Q: What does SevenNet-l3i5 (machine-learned potential) give for MnNiP (P-62m)?
A: The formation energy is -0.59 eV/atom.

Q: What does MS2 give for TlInV2O6 (R-3) (R-3 order with 100% unlike pairs) (remark: doubtful: it includes the strain energy of another functional's geometry)?
A: The formation energy is -1.63 eV/atom.